Computed values

We ran r²SCAN on a neutral B interstitial in CrNi3Te4 in P-43m (32-atom cell, from the pure elements) (remark: doubtful: it includes the strain energy of another functional's geometry) and found that its defect formation energy is 1.27 eV.